First-principles data

* beta-silicon carbide, substitutional Ni impurity at the C site (Ni(C)), uncharged: HSE06 (partly with r²SCAN force constants) + T-matrix (remark: not checked against measurements; from a small supercell, whose images affect the defect strongly) ν_res for phonon scattering 3.2 THz
* beta-gallium oxide [#12], substitutional Er impurity at the Ga site (Er(Ga)), octahedral Ga site, neutral charge state: r²SCAN + T-matrix (remark: not checked against measurements) ν_res for phonon scattering 2.0 THz
* aluminum nitride, substitutional Cd impurity at the Al site (Cd(Al)), in the q = -1 charge state: HSE06 (partly with r²SCAN force constants) + T-matrix (remark: not checked against measurements; the defect's scattering is probably a little low; a weak resonance can come from the cell's size; from a small supercell, whose images affect the defect strongly) ν_res for phonon scattering 3.4 THz
* cubic carbon [#227], B interstitial (B(i)), in the q = +1 charge state: PBEsol (partly with r²SCAN force constants) + T-matrix (remark: not checked against measurements; from a small supercell, whose images affect the defect strongly) ν_res for phonon scattering 7.3 THz
* silicon, vanadium at a substitutional site, charge state -1, 2 unpaired electrons: PBEsol (partly with r²SCAN force constants) + T-matrix (remark: not checked against measurements; leaves out scattering by the defect's spin or reorientation; from a small supercell, whose images affect the defect strongly) ν_res for phonon scattering 2.5 THz
* cubic boron nitride [#216], substitutional Fe impurity at the B site (Fe(B)), uncharged, 5 unpaired e⁻: PBEsol (partly with r²SCAN force constants) + T-matrix (remark: not checked against measurements; leaves out scattering by the defect's spin or reorientation) ν_res for phonon scattering 7.0 THz
* germanium, B at a substitutional site (B(Ge)), in the q = -1 charge state: r²SCAN + T-matrix (remark: not checked against measurements) ν_res for phonon scattering 3.8 THz
* zincblende GeSi, Zn interstitial (Zn(i)), ordered approximant, zero net defect charge: PBEsol (partly with r²SCAN force constants) + T-matrix (remark: not checked against measurements; from a small supercell, whose images affect the defect strongly; the real, disordered material conducts heat much less well) ν_res for phonon scattering 2.0 THz
* cubic boron arsenide [#216], substitutional W impurity at the B site (W(B)), -1 charge state, W relaxes to an interstitial-like position next to the vacated site: HSE06 (partly with r²SCAN force constants) + T-matrix (remark: not checked against measurements; rough, as its electronic state depends on the k-points; rough, as it relaxed to another structure than r2SCAN's; that move may be an artifact of one k-point) ν_res for phonon scattering 2.9 THz
* indium phosphide, substitutional As impurity at the In site (As(In)), in the q = +2 charge state: PBEsol (partly with r²SCAN force constants) + T-matrix (remark: not checked against measurements; the defect's scattering is probably a little low; a weak resonance can come from the cell's size) ν_res for phonon scattering 2.8 THz
* beta-silicon nitride, substitutional In impurity at the Si site (In(Si)), in the q = -1 charge state: r²SCAN + T-matrix (remark: not checked against measurements; the defect's scattering is probably a little low; a weak resonance can come from the cell's size; this method makes the pure crystal's conductivity far too high) ν_res for phonon scattering 3.6 THz
* gallium phosphide, substitutional Na impurity at the Ga site (Na(Ga)), in the q = -2 charge state: PBEsol (partly with r²SCAN force constants) + T-matrix (remark: not checked against measurements; the defect's scattering is probably a little low; a weak resonance can come from the cell's size) ν_res for phonon scattering 1.7 THz